Computed values

Crystal  Case  Method  Remark  Result
gaseous (CF3)2C=CH2  name: hexafluoroisobutene  G0W0@ωB97X-D3(BJ)//ωB97X-D3(BJ)  not checked against measurements  binding energy of occupied level 11 (counted from the highest, with levels of like energy grouped) 20.5 eV; binding energy of occupied level 12 (counted from the highest, with levels of like energy grouped) 20.7 eV; binding energy of occupied level 13 (counted from the highest, with levels of like energy grouped) 20.9 eV; binding energy of occupied level 14 (counted from the highest, with levels of like energy grouped) 21.9 eV; binding energy of occupied level 15 (counted from the highest, with levels of like energy grouped) 24.1 eV; binding energy of occupied level 16 (counted from the highest, with levels of like energy grouped) 24.2 eV
gaseous C2HCl3  name: trichloroethylene  G0W0@ωB97X-D3(BJ)//ωB97X-D3(BJ)  not checked against measurements  binding energy of occupied level 11 (counted from the highest, with levels of like energy grouped) 23.4 eV; binding energy of occupied level 12 (counted from the highest, with levels of like energy grouped) 25.9 eV; binding energy of occupied level 13 (counted from the highest, with levels of like energy grouped) 26.9 eV; binding energy of occupied level 14 (counted from the highest, with levels of like energy grouped) 28.9 eV